DFT results

Task: estimate the PBEsol (partly with r²SCAN force constants) + T-matrix and Boltzmann transport result for substitutional Y on the Si site (Y_Si) in zinc-blende carborundum (net charge -1 per defect, number density 1 x 10^20/cm^3, scattering by free charge carriers excluded) (remark: the same calculation in r2SCAN missed its lab check on dopants that give free carriers; the defect's scattering is probably a little low; may not be converged in the phonon mesh; from a small supercell, whose images affect the defect strongly).
Answer: lattice thermal conductivity at 300 K (with only the defect's force-constant change) 229 W/(m K)

Q: What does HSE06 (partly with r²SCAN force constants) + T-matrix and Boltzmann transport give for substitutional Cd on the Ga site (Cd_Ga) in gallium monoarsenide (defects of charge -1, ignoring scattering from mobile carriers) (remark: the same calculation in r2SCAN missed its lab check on dopants that give free carriers; the defect's scattering is probably a little low)?
A: The lattice thermal conductivity at 300 K (1e17 defects/cm³) is 46.1 W/(m K), the lattice thermal conductivity at 300 K (1e18 defects/cm³) is 45.5 W/(m K), the lattice thermal conductivity at 300 K (1e19 defects/cm³) is 41.3 W/(m K), the lattice thermal conductivity at 300 K (1e20 defects/cm³) is 29.0 W/(m K) and the lattice thermal conductivity at 300 K (1e21 defects/cm³) is 14.6 W/(m K).

Q: What does r²SCAN + T-matrix and Boltzmann transport give for substitutional Al on the In site (Al_In) in rhombohedral IGZO [R3m] (ordered model, charge q = 0, n_def = 1×10²⁰ cm⁻³) (remark: this method missed its lab check; the real, disordered material conducts heat much less well)?
A: The lattice thermal conductivity at 300 K (perpendicular to c) is 25.0 W/(m K) and the lattice thermal conductivity at 300 K (along c) is 18.7 W/(m K).

Task: estimate the HSE06 (partly with r²SCAN force constants) + T-matrix and Boltzmann transport result for substitutional Cu (Cu_Si) in elemental silicon (defects of charge -1, ignoring scattering from mobile carriers) (remark: the same calculation in r2SCAN missed its lab check on dopants that give free carriers; rough, as it's largely extrapolated to long waves; rough, as its electronic state depends on the k-points; the force constants are rough).
Answer: lattice thermal conductivity at 300 K (1e21 defects/cm³) 15.4 W/(m K)

Task: estimate the HSE06 (partly with r²SCAN force constants) + T-matrix and Boltzmann transport result for substitutional P on the Al site (P_Al) in α-aluminum(III) oxide (+2 charge state, excluding phonon scattering by free carriers, isotropic average) (remark: the same calculation in r2SCAN missed its lab check on dopants that give free carriers; the defect's scattering is probably a little low).
Answer: lattice thermal conductivity at 300 K (1e17 defects/cm³) 37.3 W/(m K), lattice thermal conductivity at 300 K (1e18 defects/cm³) 37.3 W/(m K), lattice thermal conductivity at 300 K (1e19 defects/cm³) 36.8 W/(m K), lattice thermal conductivity at 300 K (1e20 defects/cm³) 33.3 W/(m K) and lattice thermal conductivity at 300 K (1e21 defects/cm³) 22.8 W/(m K)

Task: estimate the r²SCAN + T-matrix and Boltzmann transport result for substitutional Au on the Sn site (Au_Sn) in rutile tin(IV) oxide [P42/mnm] (net charge +1 per defect, number density 1 x 10^20/cm^3, scattering by free charge carriers excluded) (remark: this method missed its lab check on dopants that give free carriers; the defect's scattering is probably a little low).
Answer: lattice thermal conductivity at 300 K (perpendicular to c) 34.2 W/(m K) and lattice thermal conductivity at 300 K (along c) 50.5 W/(m K)

Q: What does r²SCAN + T-matrix and Boltzmann transport give for substitutional Ge on the As site (Ge_As) in indium monoarsenide (net charge -1 per defect, number density 1 x 10^20/cm^3, scattering by free charge carriers excluded) (remark: this method missed its lab check on dopants that give free carriers; the change in the bonds probably reaches beyond the atoms calculated; the host's gap nearly or wholly closes in this functional)?
A: The lattice thermal conductivity at 300 K (with only the defect's mass change) is 24.2 W/(m K).

Task: estimate the HSE06 (partly with r²SCAN force constants) + T-matrix and Boltzmann transport result for substitutional C on the B site (C_B) in cubic boron nitride (charge state -1, off-center C, free-carrier scattering neglected, defect concentration 1×10²⁰ cm⁻³) (remark: the same calculation in r2SCAN missed its lab check on dopants that give free carriers; the defect's scattering is probably a little low).
Answer: lattice thermal conductivity at 300 K (with only the defect's force-constant change) 504 W/(m K)